First-principles data

At the DFT-PBEsol level, orthorhombic Mg6GaSn in #38 shows a volume of 22 Å³ per atom. At the PET-OMat-S (machine-learned potential) level, rhombohedral B2PSb in #160 (+3% isotropic strain within the (0001) plane) shows a mean lattice thermal conductivity at 300 K of 85.84 W/(m K), a lattice thermal conductivity across the c axis at 300 K of 83.35 W/(m K), a lattice thermal conductivity along the c axis at 300 K of 90.82 W/(m K) and a mean lattice thermal conductivity at 300 K with a single isotope of each element of 92.76 W/(m K). According to BEEF-vdW, BaLu3 in P4/mmm has a formation energy of 0.2 eV per atom. According to DFT-r2SCAN, orthorhombic CdHg3STe3 in #38 (+1.6% (001) biaxial strain, out-of-plane dimension fixed) has an energy relative to the unstrained cell of 4.637 meV/atom and a mean in-plane stress, positive in tension of 1.359 GPa.